Task: estimate the harmonic transition-state theory on r2SCAN+rVV10//rev-vdW-DF2 result for the reaction CH3CH2I* → C2H5* + I* on Mo(110) precovered with 1.7 PhEt per nm² (1.75 nm² cell, PhEt: ethylbenzene) (remark: the same calculation in rev-vdW-DF2 missed its lab check on clean surfaces' barriers; a structure isn't fully relaxed; the search may have missed a lower arrangement of the layer).
Answer: log10 of the forward rate constant in s⁻¹ (200 °C) 12.9, log10 of the forward rate constant in s⁻¹ (300 °C) 12.9, log10 of the forward rate constant in s⁻¹ (400 °C) 13.0 and log10 of the backward rate constant in s⁻¹ (300 °C, per site at unit coverages) -6.7

Task: estimate the HSE06 ΔSCF on r2SCAN+rVV10 geometries result for an F atom (bonded to Cl, and to Zr of the surface; one of 2 alike) of intact adsorbed ClF3 on pristine (-111) facet of m-ZrO2 (adsorbed at a surface density of 0.75 × 10¹⁴ per cm²) (remark: not checked against measurements; at best metastable, as a reacted form is lower; less sure, as electrons probably drifted into a level that the hole pulls down).
Answer: core-level F 1s binding-energy shift (relative to F bonded to Cl in gaseous ClF3, F-Cl 1.71 Å) -2.43 eV

Task: estimate the LAK ΔSCF on r2SCAN geometries result for an O atom (bonded to 1 Al at 1.84 Å, 2 Zr at 2.12 to 2.29 Å and 1 W at 2.31 Å; bonded to the added Al; 1.4 Å outside the electrode's outer plane that the polarization points towards) at Al on W's site (0.6 Å outside the electrode's outer plane that the polarization points towards) in a stack of orthorhombic Hf0.5Zr0.5O2 between W(001) electrodes with 6.0 more O per nm² (remark: atoms' shifts narrowly missed their lab check; one small model of the interface; the stack has a lower, rebuilt form; the oxide's binding energies are probably too high).
Answer: core-level O 1s binding energy (from the Fermi level, calibrated to one measured line) 530.58 eV

Task: estimate the HSE06 hybrid DFT result for the (H_i–H_i) defect complex in ZrSiO4 (space group I4_1/amd) (charge -1, spin 1/2, about C1 symmetry, nucleus: Zr with 8 O at 2.19 to 2.33 Å and 1 H at 2.31 Å, with the most spin) (remark: this charge is never the stable one).
Answer: net spin on the atom (in its Voronoi cell) 0.584 electrons, net s spin on the atom (in its PAW sphere) 0.055 electrons, net p spin on the atom (in its PAW sphere) -0.002 electrons, net d spin on the atom (in its PAW sphere) 0.483 electrons and net f spin on the atom (in its PAW sphere) 0.001 electrons

Q: What does HSE06 + transition-state theory with a kT/h prefactor give for a regular C-C bond near the interface of SiO2 on the polar faces of 4H-SiC (model 4) (1.1 Å into the 4H-SiC from interface 1, the Si face, (0001), of 4H-SiC against SiO2, total charge +1, reaction: among the atoms of C-H-C, a step that breaks C-H and forms C-C and O-H) (remark: one path at one site in one model; a more direct path may be much lower; the products have a lower arrangement; not checked against measurements)?
A: The log10 of the zero-point-corrected reverse rate per second (at 125 °C) is 0.6 and the log10 of the zero-point-corrected reverse rate per second (at 400 °C) is 5.8.

Task: estimate the HSE06+rVV10 on r2SCAN+rVV10 geometries result for Ca adatom on a free-standing 1H-MoSe2 monolayer with two neighbouring V_Se2 column vacancies, top and bottom Se missing in each (adsorption site, 77-atom periodic sheet).
Answer: highest filled level relative to the vacuum (on the atom's side) -5.13 eV and lowest empty level relative to the vacuum (on the atom's side) -4.14 eV

Q: What does r2SCAN meta-GGA give for a (111)-oriented Cu3Pd surface (space group Pm-3m) (L1₂ structure, 17.0-Å-thick slab relaxed in the 1×1 cell, cleavage between layers separated by 2.12 Å, mixed Cu/Pd outer layers on both sides, the Cu atom lying 0.07 Å below the outermost atom)?
A: The outward displacement from the bulk site is -0.04 Å, the lateral displacement from the bulk site is 0.03 Å, the Bader charge is 0.09 e and the shortest Cu-Cu distance is 2.548 Å.

Q: What does RPBE//rev-vdW-DF2 give for the reaction HfH(cyclo[CCHCHCHCH])CpCl* → HfH(cyclo[CCHCHCHCH])(Cp)* + Cl* on Hf/N-terminated HfN(100) (remark: this method puts whole depositions too far uphill)?
A: The reaction energy (each species adsorbed separately) is -0.24 eV.

Task: estimate the r2SCAN+rVV10//rev-vdW-DF2 result for the reaction Ni(iPr-dad)2(g) + 25 O3(g) → Ni(s) + 12 CO2(g) + 4 HCN(g) + 13 H2(g) + 25 O2(g) + H2O(g) (iPr-dad: 1,4-diisopropyl-1,4-diazabutadiene) (remark: this method missed its lab check, putting depositions too far uphill).
Answer: electronic reaction energy -82.86 eV, reaction free energy with each gas at 1 bar (200 °C) -104.60 eV, reaction free energy with each gas at 1 bar (300 °C) -108.63 eV and reaction free energy with each gas at 1 bar (400 °C) -112.62 eV

Q: What does r2SCAN+rVV10//rev-vdW-DF2 give for the elementary step HfBr4* → HfBr3* + Br* on the Si-terminated (210) surface of HfSi (cell with b < c < a) (remark: this method puts whole depositions too far uphill)?
A: The reaction energy (each species adsorbed separately) is -0.04 eV.

Task: estimate the DD-PBE0 on HSE06 geometries result for the point defect Se_O in monoclinic Ga2O3 (charge +1, spin 1/2, on the O site with 3 Ga at a mean 1.91 Å, about C1 symmetry, nucleus: Ga with 5 O at 1.91 to 2.07 Å and 1 Se at 2.51 Å, 2.51 Å from the atom with the most spin) (remark: this charge is never the stable one).
Answer: quadrupole coupling eQVzz/h of ⁶⁹Ga -6.87 MHz and net spin on the atom (in its Voronoi cell) 0.042 electrons

Q: What does DD-r2SCAN + one-dimensional multiphonon theory with HSE06 coupling give for the point defect Mn_Ti in rutile TiO2 (space group P4_2/mnm) (M_tot = 3 μ_B at q = 0, M_tot = 4 μ_B at q = -1) (remark: depends on the cell's size; from an extrapolated curve; such values missed their lab check badly, and real capture can be far faster)?
A: The direct multiphonon capture cross-section at 300 K (electron capture at charge 0) is 3.1e-17 cm².